Calculated properties

As1 Cd1 In1 S1 (01-18) (R3m) (terminated by As1 Cd1 In1 S1 over As1 Cd1 In1 S1, from the bulk band edges) was studied in HSE06, where its ionization energy equals 5.61 eV. An O(N)-Mg(Si) pair in β-Si3N4 was studied in HSE06 (remark: the host may rearrange around Mg_Si–O_N(-3)), where its metastable transition level ε(-2/-3) measured from the VBM equals 4.95 eV and its metastable transition level ε(-2/-3) measured down from the CBM equals 0.82 eV.